otherwise clean Si(001)-(2×1) surface, reaction Cl* + H* → HCl(g) (recombinative desorption) at facing atoms of two dimer rows (Ge-Cl and Ge-H), 2.36 nm² slab cell; r²SCAN+rVV10 (remark: this method missed its lab check on barriers; a state with two lone dangling bonds may have a lower, spin-polarized form); activation energy 1.50 eV; reverse barrier height with respect to the products in their adsorbed state 0.09 eV; overall energy barrier including desorption (largest rise from any state to a later one) 1.81 eV
Si(111) terminated with one H per outermost Si atom, etch step (*Si)SiF3 + HF(g) → *SiH + SiF4(g) (HF breaking the last Si-Si back bond), lateral cell area of 1.15 nm²; ωB97M-V//r²SCAN+rVV10 with a CCSD(T) cluster correction (remark: r2SCAN+rVV10 missed its lab check on barriers); energy barrier from the adsorbed state 1.80 eV; ΔETS (relative to the separated reactants) 1.60 eV; energy barrier of the back reaction from the adsorbed products 3.01 eV
methylated amorphous SiO2 (a model of SiOCH), with 2.8 Si-CH3 and 1.4 OH per nm², reaction O-H* + Ru(EtCp)2 → O-Ru(EtCp)* + EtCpH (Ru(EtCp)2 = bis(ethylcyclopentadienyl)ruthenium), 1.45 nm² cell; r²SCAN+rVV10 (remark: this method missed its lab check on barriers; a higher saddle may lie on the way; one patch of a glass that a learned potential made; the slab may have a lower form); reaction barrier from the adsorbed state 2.02 eV; saddle-point energy relative to the isolated reactants 1.18 eV
chlorinated monoclinic HfO₂(-111), with 2.3 terminal Cl and 6.9 bridging Cl per nm², etch step *HfCl3 + *O + HF(g) + H2O(g) → *HfCl3-F + *O-H + H2O(g) (HF splitting its H-F bond over HfCl3 and O, with H2O as the proton's relay), lateral cell area of 1.31 nm²; r²SCAN+rVV10 (remark: not checked against measurements; a barrierless path may exist; a higher saddle may lie on the way; a lower path may exist; includes the strain of a crowded layer; the products lie above the transition state; the saddle covers only a later part of the step); activation energy referenced to the starting configuration of the path 1.08 eV; ΔETS (relative to the separated reactants) 0.01 eV